Within HSE06, LuO(OH) (P2₁/c) is found to have an E_f of -2.70 eV per atom.
Within PBE, Er₃Pd₂Al₃Si (P-62m) is found to have an E_f of -0.75 eV per atom.
Within r2SCAN, LaAg₂F₉ (P4/nbm) is found to have an E_f of -2.19 eV per atom.
Within r2SCAN, ReF₄ (I4/mmm) is found to have an E_f of -2.15 eV per atom.
Cs₂Sr₂BiAs (P4mm) was studied in r2SCAN+rVV10, where its E_f equals -0.95 eV per atom.
Within r2SCAN+rVV10, AgGaI₄ (P-42c) is found to have an E_f of -0.46 eV per atom.
ScFeC₂ (P4/nmm) (non-spin-polarized) was studied in r2SCAN, where its E_f equals -0.20 eV per atom.
Within r2SCAN, LiOsO3 (P321) is found to have an E_f of -1.47 eV per atom.
BeMnO₂ (Pna2₁) was studied in HSE06, where its E_f equals -2.34 eV per atom.
H₄S₃O₆Cl₆ (C2) was studied in r2SCAN+D4, where its E_f equals -0.72 eV per atom.
ScVGe (I4/mmm) was studied in PBEsol, where its E_f equals -0.63 eV per atom.
Within r2SCAN+rVV10, Cs2BaBr4 (I-42d) is found to have an E_f of -2.25 eV per atom.
Within PBE, NaSrUTe₃ (C2/m) is found to have an E_f of -1.07 eV per atom.
Within r2SCAN+rVV10, MnAsTe₃ (R-3) is found to have an E_f of -0.16 eV per atom.
Ni9O8F2 (C2/m) was studied in r2SCAN+U, where its E_f equals -1.37 eV per atom.
Within r2SCAN+rVV10, TlAgCd₂Se₄ (I-4) is found to have an E_f of -0.46 eV per atom.